Task: estimate the HSE06 ΔSCF on r2SCAN+rVV10 geometries result for a surface O atom (bonded to H and Si, and to Mo of the adsorbate; donating an H bond to O; 0.3 Å below the adsorbate-free surface's top heavy atom) beside intact adsorbed MoOCl4 on SiO2(101) (α-cristobalite, single SiOH: 4.9 nm⁻²) (coverage 0.61 × 10¹⁴ cm⁻²) (remark: its lab check passed, but had no case like this).
Answer: core-level O 1s binding energy (from the vacuum level of the adsorbate-free surface, calibrated to one measured line) 538.73 eV and core-level O 1s binding-energy shift (relative to the substrate's own line) 0.78 eV

Q: What does r2SCAN ΔSCF on r2SCAN+rVV10 geometries give for a surface O atom (bonded to 4 Al; 2.1 Å below the surface's top heavy atom; one of 21 alike) of fluorinated (0001)-oriented α-Al2O3 slab with 15.3 F atoms per nm² in bridging positions (remark: its lab check passed, but had no case like this)?
A: The core-level O 1s binding energy (from the vacuum level, calibrated to one measured line) is 538.25 eV.